compound, symmetry, system, method, result, experimental value
CaCo₃Mn₄O₁₂, "Im-3, No. 204", -, PBE+U, lattice parameter a 7.416 Å, -
ordered In₀.₇₅Ga₀.₂₅Se, "Cm, No. 8", +1.2% uniaxial strain along [010], PBE+D3(BJ), lattice parameter a 16.56 Å; b-axis lattice constant 4.012 Å; unit-cell parameter c 6.862 Å; crystal density 5.367 g cm⁻³; mean distance to the closest neighbouring atom 2.589 Å; distance from selenium to the closest atom in its first coordination shell 2.484 Å, -
K2SeBr6, Fm-3m, -, r2SCAN, lattice parameter a 10.49 Å; crystal density 3.662 g cm⁻³; mean distance to the closest neighbouring atom 2.830 Å; distance from potassium to the closest atom in its first coordination shell 3.709 Å; distance from K to its farthest first-shell neighbor 3.709 Å, a = 10.36 Å (K2PtCl6 type)
Ca₃Ru₂MnO₉, "P1, No. 1", -, PBE+U, lattice parameter a 5.423 Å; b-axis lattice constant 5.449 Å; unit-cell parameter c 6.900 Å, -